clean cubic TaN(100) in a distorted geometry, surface Ta atom (bonded to 5 N, and to O of the adsorbate; 0.6 Å below the adsorbate-free surface's top heavy atom; one of 2 alike) beside reacted HCOOH (split into CHO2 (on Ta) and H (on N)), at a coverage of 0.65/nm² by r2SCAN ΔSCF on r2SCAN+rVV10 geometries (remark: its lab check passed, but had no case like this; the thin slab distorts; the surface is metastable, as it has a lower form; the slab is probably too thin, so it may be 0.4 eV off; its calibration, in a metal, may not carry over; other products may be lower) → Ta 4f7/2 XPS peak position on a Fermi-referenced binding-energy scale calibrated with one measured line 24.08 eV